First-principles data

## BaIn(BF4)F2 in P1
r2SCAN results
remark: signs depend on the cell's orientation
second-order non-linear optical coefficient d33: 3.99 pm/V
second-order non-linear optical coefficient d13: -0.78 pm/V
second-order non-linear optical coefficient d23: 0.44 pm/V
second-order non-linear optical coefficient d32: -0.35 pm/V
second-order non-linear optical coefficient d16: 0.15 pm/V
second-order non-linear optical coefficient d11: -0.14 pm/V

## rhombohedral potassium scandium oxide (KScO2) in No. 166, T = 600 K
r2SCAN results
frequency below which phonons contribute 50% of κ_L: 119 1/cm
frequency below which phonons contribute 90% of κ_L: 311 1/cm

## triclinic Pb2B2O5 in No. 1
r2SCAN results
NLO coefficient d_powder: 3.15 pm/V
maximum second-order NLO coefficient d for co-polarized fundamental and SH waves: 5.20 pm/V
Miller's ratio: 0.099 pm/V

## rhombohedral calcium indium arsenide (CaIn2As2) in No. 166
r2SCAN with spin–orbit coupling results
remark: The undoped crystal's own electrons and holes change the coefficient by 10 μV/K or more up to 10¹⁸ per cm³ at 600 K and up to 10¹⁹ at 900 K, and the second set's often at heavier doping and lower temperature too. Those values hang on the gap, and on giving electrons and holes the same relaxation time. r2SCAN usually makes a gap too narrow. HSE06 gives these bands a gap of 0.45 eV
intrinsic carrier density at 300 K: 3.5e+15 per cm³
intrinsic carrier density at 600 K: 2.9e+17 per cm³
intrinsic carrier density at 900 K: 2.2e+18 per cm³

## orthorhombic SiS in No. 36
r2SCAN+rVV10 results
phonon contribution to the Helmholtz free energy (T = 50 K): 56 meV atom⁻¹
phonon contribution to the Helmholtz free energy (T = 100 K): 54 meV atom⁻¹
phonon contribution to the Helmholtz free energy (T = 200 K): 41 meV atom⁻¹
phonon contribution to the Helmholtz free energy (T = 298 K): 20 meV atom⁻¹
phonon contribution to the Helmholtz free energy (T = 600 K): -82 meV atom⁻¹
phonon contribution to the Helmholtz free energy (T = 1000 K): -274 meV atom⁻¹

## trigonal LaGeBO5 in No. 144
r2SCAN results
α_V/3 at 300 K: 4.2 ×10⁻⁶ K⁻¹
mean coefficient of linear thermal expansion from 300 to 1000 K: 5.5 ×10⁻⁶ K⁻¹
fully quasi-harmonic thermal expansion coefficient at 300 K: 4.3 ×10⁻⁶ K⁻¹
average Gruneisen parameter at 300 K: 0.78
rate of pressure rise with temperature at constant volume at 300 K: 1.8 MPa/K
volumetric expansion from zero-point vibrations relative to the static lattice: 0.64 % of volume

## CuAu-ordered CuAlSe2, holes in the valence band
HSE06 with spin–orbit coupling results
thermopower at 600 K for a doping level of 1e+18 cm⁻³: 611 uV/K
thermopower at 600 K for a doping level of 1e+19 cm⁻³: 415 uV/K
thermopower at 600 K for a doping level of 1e+20 cm⁻³: 237 uV/K
thermopower at 600 K for a doping level of 1e+21 cm⁻³: 99 uV/K

## β-AlF3, negative charge carriers (e⁻)
HSE06 with spin–orbit coupling results
thermopower at 300 K for a doping level of 1e+18 cm⁻³: -424 uV/K
thermopower at 300 K for a doping level of 1e+19 cm⁻³: -231 uV/K
thermopower at 300 K for a doping level of 1e+20 cm⁻³: -78 uV/K